DFT results

Ba3Sc2O6 (space group I4/mmm) | r2SCAN+rVV10 (remark: or more) | electron effective mass in the heaviest direction: 50 m_0 | maximum eigenvalue of the hole effective-mass tensor: 50 m_0